Simulation summary

LAK + Boltzmann transport run on bcc Mo(211) roughened by a compact island of about half a monolayer of its own atoms, 146 Å² surface cell (remark: the same calculation in r2SCAN missed its lab check) finished: diffuseness 1 - p of electron scattering (share of drift momentum lost, 0 if specular) = 0.763, added resistivity times thickness per surface of a thick film (averaged over current directions) = 9.05 μΩ cm nm, added resistivity times thickness per surface of a thick film (current along [1-1-1]) = 7.94 μΩ cm nm, added resistivity times thickness per surface of a thick film (current along [01-1]) = 10.16 μΩ cm nm
r²SCAN + Boltzmann transport run on Si-terminated fluorite CoSi2(100) roughened by 0.5 monolayer of its own atoms on random lattice sites, mean of 2 samples, 113 Å² surface cell (remark: this method missed its lab check on pure metals; the bare face reconstructs in this cell) finished: diffuseness 1 - p of electron scattering (share of drift momentum lost, 0 if specular) = 0.726, added resistivity times thickness per surface of a thick film = 11.89 μΩ cm nm
LAK + Boltzmann transport run on hcp Ru(0001) with an ordered adlayer of one H atom per primitive surface cell, primitive surface cell (remark: the same calculation in r2SCAN missed its lab check; the layer's order was imposed; the layer has no moiré or disorder to scatter from) finished: diffuseness 1 - p of electron scattering (share of drift momentum lost, 0 if specular) = 0.018, added resistivity times thickness per surface of a thick film = 0.13 μΩ cm nm
r²SCAN + Boltzmann transport run on Si-terminated fluorite CoSi2(111) under a thin melt-quenched SiC layer, layer of 44 atoms per nm², mean of 2 samples, cut with its top layer 0.77 Å above the next (Co) layer, 147 Å² surface cell (remark: this method missed its lab check on pure metals; a learned potential made the layer) finished: diffuseness 1 - p of electron scattering (share of drift momentum lost, 0 if specular) = 0.833, added resistivity times thickness per surface of a thick film = 15.73 μΩ cm nm